crystal & system & functional & remark & shortest bond from adsorbate O to surface Rh [Å] & O-O bond length within the adsorbate [Å] \\
\hline
O2 adsorbed on Rh(211) precovered with 7.5 O per nm² & 1.07 nm² cell & rev-vdW-DF2 & an adsorbed state may be short-lived & 1.94 & 1.33 \\